Simulation summary

1. SiC (polytype 3C, space group F-43m, dopant Zn, C-site dopant occupancy 3.12%, concentration 1.5×10²¹ cm⁻³), periodic dopants in the neutral charge state, lattice vectors of the r2SCAN-relaxed undoped host, spin-orbit effects omitted: HSE06 on r2SCAN geometries (remark: not checked against measurements; the valence band edge is ill-defined) mean energy of the minority-spin Zn p level in the conduction band (above the valence band edge) 2.40 eV, bottom of the minority-spin Zn p level in the conduction band (above the valence band edge) 2.40 eV, top of the minority-spin Zn p level in the conduction band (above the valence band edge) 2.40 eV, filling of the minority-spin Zn p level in the conduction band 0.0 %, share on Zn of the minority-spin Zn p level in the conduction band 27 %